Calculated properties

Within RPA@r2SCAN, CrRu$_{3}$ in Pmm2, orthorhombic is found to have a formation enthalpy of 0.0 eV per atom.
SnReF6 in R-3 was studied in DFT-r2SCAN (remark: doubtful: it includes the strain energy of another functional's geometry), where its formation enthalpy equals -2.3 eV per atom.
Mg$_{2}$La$_{2}$Sb$_{2}$As in I4/mmm, tetragonal was studied in DFT (LDA), where its formation enthalpy equals -0.8 eV per atom.
ReRu$_{2}$Sb in I4/mmm, tetragonal was studied in DFT (LDA), where its formation enthalpy equals 0.4 eV per atom.
Within DFT (LDA), TiNi2Sb in Fm-3m is found to have a formation enthalpy of -0.4 eV per atom.
Within DFT-r2SCAN, TiW$_{2}$TaC$_{4}$ in P2/m, monoclinic is found to have a formation enthalpy of -0.4 eV per atom.
NiGaPb$_{2}$O$_{6}$ in R3, rhombohedral was studied in AM05 (remark: doubtful: it includes the strain energy of another functional's geometry), where its formation enthalpy equals -1.0 eV per atom.
La$_{4}$ZnAg$_{2}$Ga in R3m, rhombohedral (R3m ordering, 25% unlike pairs) was studied in DFT-PBEsol, where its formation enthalpy equals -0.3 eV per atom.
AgAl$_{3}$In$_{2}$Se$_{8}$ in P$\bar{4}$, tetragonal was studied in DFT-HSE06, where its formation enthalpy equals -0.8 eV per atom.
Cs$_{2}$LiCoI$_{6}$ in P$\bar{3}$m1, trigonal was studied in BEEF-vdW, where its formation enthalpy equals -1.1 eV per atom.
Ba$_{2}$Ir$_{3}$Pt in C2/c, monoclinic was studied in BLYP (remark: doubtful: it includes the strain energy of another functional's geometry), where its formation enthalpy equals -0.3 eV per atom.
Al$_{7}$AsSb$_{6}$ in I$\bar{4}$m2, tetragonal was studied in MS0, where its formation enthalpy equals -0.3 eV per atom.